Calculated properties

crystal  space group  case  method  remark  result  expt.
NiAl2O4  Fd-3m  -  PBEsol  -  lattice constant a 8.069 Å  a = 8.061 Å (H1_1 (spinel type), diffraction)
AlGaIn₂N₄  Cm  -  GFN1-xTB (tight binding)  -  energy of mixing from Ga3AlN4 and In3AlN4 in the Cm structure -34.45 meV/atom  -
VTiO₄ (100) surface  Cmmm  thickness t = 12.8 Å  HSE06  -  magnetic moment 0.17 μB/atom  -
YSe  I4/mmm  neutral Y vacancy, under -2% of biaxial strain in the (001) plane, 32-atom cell, Y-rich  LDA  doubtful: it includes the strain energy of another functional's geometry  formation energy 1.08 eV  -